Computed values

a slab model of the orthorhombic Pbcn Hf$_{0.5}$Zr$_{0.5}$O$_2$ (100) surface (free-standing, 6 cation layers) (indexing cell 4.9 × 5.7 × 5.2 Å, alternate-plane Hf/Zr order, substitution per face: 1 NH for O per 30 Å²) was studied in LDA on r2SCAN+rVV10 geometries (remark: not checked against measurements), where its total energy of the corresponding bulk phase relative to the bulk m-phase (P21/c) equals 194.4 meV per cation.